compound & space group & system & functional & remark & result \\
\hline
tetragonal Pt$_{2}$FeTi & #139 & (100) slab, 5.8-Å-thick slab & PBEsol+DMFT & - & largest lasting moment of a d shell in the paramagnet 2.718 μB; largest instantaneous moment of a d shell 2.858 μB \\
tetragonal NiSrGeN & #129 & - & PBEsol+DMFT & - & largest lasting moment of a d shell in the paramagnet 0.009 μB; largest instantaneous moment of a d shell 0.680 μB; mass enhancement of the quasiparticles 1.016 \\
L12 Pd$_{3}$Fe & - & $\mathrm{Sb_{Fe}}$, 11.1% Sb substitution & PBEsol+DMFT & - & largest lasting moment of a d shell in the paramagnet 3.029 μB; largest instantaneous moment of a d shell 3.133 μB \\
tetragonal FeRb$_{2}$F$_{5}$ & #123 & - & PBEsol+DMFT & not the ground state & largest lasting moment of a d shell in the paramagnet 4.794 μB; largest instantaneous moment of a d shell 4.813 μB \\
hexagonal Fe$_{2}$Si & #189 & (10$\bar{1}$0) slab, 16.7-Å-thick slab & PBEsol+DMFT & - & largest lasting moment of a d shell in the paramagnet 2.178 μB; largest instantaneous moment of a d shell 2.509 μB \\
tetragonal NbFeBa$_{2}$O$_{6}$ & #123 & $\mathrm{Va_{Fe}}^{×}$, 40-atom supercell & PBEsol+DMFT & not the ground state & largest lasting moment of a d shell in the paramagnet 4.002 μB; largest instantaneous moment of a d shell 4.122 μB \\
rhombohedral Al$_{2}$FeLaO$_{6}$ & #146 & $\mathrm{F_{O}}$ (site 1 of 2), 16.7% F substitution & PBEsol+DMFT & not the ground state & largest lasting moment of a d shell in the paramagnet 3.869 μB; largest instantaneous moment of a d shell 3.887 μB \\
tetragonal Ni$_{2}$Fe$_{3}$Mn & #99 & (110) slab, 4.0-Å-thick slab & PBEsol+DMFT & - & largest lasting moment of a d shell in the paramagnet 3.743 μB; largest instantaneous moment of a d shell 3.855 μB \\